Calculated properties

We ran SevenNet-l3i5 (machine-learned potential) on SrAu2Al3 (P6/mmm) and found that its ΔEf is -0.54 eV/atom.
We ran RPA@r²SCAN on Zr2Pd4HgAu (Cmmm) and found that its ΔEf is -0.68 eV/atom.